We ran ωB97M-V//ωB97X-D3(BJ) on the gas-phase ion-pair formation e⁻ + Te(NH2)(NEtMe) → Te(NH2)⁻ + NEtMe⁺ (rearranged) + e⁻ (remark: not checked against measurements) and found that its thermochemical threshold energy at 0 K is 5.44 eV.